Calculated properties

DFT-r2SCAN run on V6SnGe in #38 finished: Ge 4s electron count per atom (filled states) = 1.4, occupied Ge 4s band center relative to the Fermi level = -9.53 eV, Ge 4p electron count per atom (filled states) = 3.3, occupied Ge 4p band center relative to the Fermi level = -3.60 eV
DFT-r2SCAN run on BaFeGa3 in #221 finished: bare Drude plasma energy = 2.16 eV, lowest plasmon excitation energy = 12.36 eV, fraction of incident sunlight absorbed by an opaque specimen = 48 %, T_lum (film thickness 10 nm) = 20 %, mean imaginary dielectric constant ε₂ due to interband transitions at wavelengths of 800 to 2500 nm = 17
r2SCAN+rVV10 run on K2AsBr5 in #107 finished: energy separation ΔE to the next valence band = 0.33 eV
DFT-r2SCAN run on BaSr3Zn3 in #166 finished: avg. Bader charge (Ba) = 0.92 e, avg. Bader charge (Sr) = 0.84 e, avg. Bader charge (Zn) = -1.15 e
DFT-r2SCAN run on SrCa2Al6 in #191 finished: spectral width of the hyperbolic regime = 0.35 eV, mean imaginary dielectric constant ε₂ due to interband transitions at wavelengths of 800 to 2500 nm = 8.8
DFT-r2SCAN run on Gd3RhAl3Ge2 in #189 finished: Al 3p electron count per atom (filled states) = 2.1, occupied Al 3p band center relative to the Fermi level = -3.39 eV, Ge 4s electron count per atom (filled states) = 1.3, occupied Ge 4s band center relative to the Fermi level = -9.07 eV, Ge 4p electron count per atom (filled states) = 3.0, occupied Ge 4p band center relative to the Fermi level = -2.90 eV
DFT-r2SCAN run on SrPd2AsH in #63 finished: H 1s electron count per atom (filled states) = 1.3, occupied H 1s band center relative to the Fermi level = -5.24 eV
DFT-r2SCAN run on KAg3F6 in #65 finished: formation energy = -1.63 eV per atom
DFT-r2SCAN run on orthorhombic Cs2SO4 finished: hull distance = 0.0 meV atom⁻¹, cohesive energy Ec = 4.28 eV per atom, density ρ = 4.23 g/cc [experimental value: density = 4.243 g/cm³ (orthorhombic)]
DFT-r2SCAN run on BaSrInSn in #38 finished: unsigned quadrupole coupling constant (QCC) of Sr = 10.3 MHz, highest nuclear quadrupole resonance frequency of strontium = 1.63 MHz, EFG Vzz (In) = -3.39 ×10²¹ V/m², quadrupole asymmetry parameter for indium = 0.53, unsigned quadrupole coupling constant (QCC) of In = 63.3 MHz, highest nuclear quadrupole resonance frequency of indium = 10.3 MHz
DFT-r2SCAN run on Mg5Rh6Sn in #65 finished: closest Mg–Rh contact distance = 2.66 Å, closest Rh–Sn contact distance = 2.68 Å
DFT-r2SCAN run on Re3As7 in #229 finished: reflectance at a wavelength of 450 nm = 55 %, reflectance at a wavelength of 550 nm = 51 %, reflectance at a wavelength of 633 nm = 51 %, reflectance at a wavelength of 650 nm = 51 %
DFT-r2SCAN run on La2MgSi2 in #127 finished: imaginary part of the interband dielectric function at 0.5 eV = 14, imaginary part of the interband dielectric function at 0.75 eV = 14, imaginary part of the interband dielectric function at 1 eV = 13, imaginary part of the interband dielectric function at 1.25 eV = 15, imaginary part of the interband dielectric function at 1.5 eV = 18, imaginary part of the interband dielectric function at 2 eV = 24
r2SCAN+U run on CaLa2CoO6 in #2 finished: saturation magnetic polarisation Js = 0.091 T
DFT-r2SCAN run on Zr2CoAl3 in P63/mmc finished: zirconium site moment = 0.46 Bohr magnetons, cobalt site moment = 1.24 Bohr magnetons
DFT-r2SCAN run on CaPtAl11 in #12 finished: NN Al–Al separation = 2.60 Å, closest Pt–Al contact distance = 2.60 Å, closest Ca–Al contact distance = 3.28 Å
DFT-r2SCAN run on Rb10Au4Se in #166 finished: N(EF) with SOC = 0.64 per eV per atom
DFT-r2SCAN run on Ca2AgAu3Al4 in #115 finished: atomic volume = 20.2 Å³/atom
DFT-r2SCAN run on CaMgNp2O8 in #65 finished: magnetic moment per atom = 0.00 μB/atom
r2SCAN+rVV10 run on K2MgSnS4 in #82 finished: me* (DOS) = 0.45 m₀, effective density of states for electrons at T = 300 K = 7.5e+18 per cm³, energy of the next conduction band above the lowest one = 1.74 eV, hole mass = 1.2 m₀, effective hole mass for density of states calculations = 1.2 m₀, effective density of states in the valence band at 300 K = 3.4e+19 per cm³
r2SCAN+rVV10 run on Rb2ThBr4Cl2 in C2/m finished: average volume of rubidium atoms by Bader partitioning = 30.2 Å³, average volume of thorium atoms by Bader partitioning = 20.4 Å³, average volume of bromine atoms by Bader partitioning = 41.1 Å³, average volume of chlorine atoms by Bader partitioning = 34.8 Å³
r2SCAN+rVV10 shifted to the HSE06 gap run on C17H15N7O in #2 finished: photon energy hν at the 1 per micron onset of direct absorption = 3.65 eV, calculated absorption edge offset above Eg = 0.02 eV, photon energy hν at the 10 per micron onset of direct absorption = 3.65 eV, α_direct at λ = 589 nm = 0.00 per μm, η_max of an ideal 0.5 μm thick solar cell (direct transitions only) = 0.7 %
DFT-r2SCAN run on ZrTi3Pd12 in #123 finished: avg. Bader charge (Zr) = 1.81 e, avg. Bader charge (Ti) = 1.58 e, avg. Bader charge (Pd) = -0.54 e
DFT-r2SCAN run on Ti4BC2 in #63 finished: real permittivity ε′ at 633 nm = 5.6, imaginary part of the dielectric function at 633 nm = 20